Computed values

H-elimination step cyclo[C(CH₂CH₃)CH₂CH₂CHCHCH]* → cyclo[C(CH₂CH₃)CH₂CHCHCHCH]* + H* on an Ru(101̄5) slab by harmonic transition-state theory on r2SCAN+rVV10//rev-vdW-DF2 (remark: the same calculation in rev-vdW-DF2 missed its lab check on barriers) => log10 of the forward rate constant in s⁻¹ at 200 °C 11.3, log10 of the forward rate constant in s⁻¹ at 300 °C 11.6, log10 of the forward rate constant in s⁻¹ at 400 °C 11.8, log10 of the reverse rate constant in s⁻¹ at 300 °C, per site at unit coverages 6.2, log10 of the reactive uptake coefficient per gas-surface collision at T = 300 °C 0.0
the reaction MoHF5* → MoF5* + H* on Mo(110) by harmonic transition-state theory on RPBE//rev-vdW-DF2 (remark: the barrier may be too low, as DFT didn't follow the whole path) => log10 of the forward rate constant in s⁻¹ at 200 °C 8.1, log10 of the forward rate constant in s⁻¹ at 300 °C 9.0, log10 of the forward rate constant in s⁻¹ at 400 °C 9.7, log10 of the reverse rate constant in s⁻¹ at 300 °C, per site at unit coverages 0.8